formula & space group & functional & result \\
\hline
Ta₂Nb₂Fe & I4/mmm & HSE06 & volume per atom 16.7 Å³ per atom \\
RuCo₂Ga & Fm3̄m & PBEsol & D(E) averaged from about 0.2 eV below to about 0.2 eV above EF 0.763 states/eV per atom; mean Fermi velocity ⟨vF⟩ 3.135 10⁵ m/s; degree of spin polarisation around EF -25.88 %; Hill shear modulus 68.82 GPa; Hill Young's modulus EH 187.0 GPa; elastic modulus C11 255.8 GPa \\